r2SCAN predicts that Li2BaCaP2 (P-3m1) has a largest phonon frequency in the Brillouin zone of 436 cm^-1, an ωLO,max at Γ of 436 cm^-1, an arithmetic mean of the phonon frequencies of 219 cm^-1, a Debye temperature from the mean phonon frequency of 421 K, a maximum phonon gap of 90 cm^-1 and a zero-point energy of 40.8 meV/atom.
r2SCAN+rVV10 gives C9H9Br2CuN2 (C2/m) (remark: without LO-TO splitting) a highest phonon wavenumber at q = 0 (without LO–TO splitting) of 3202 cm^-1.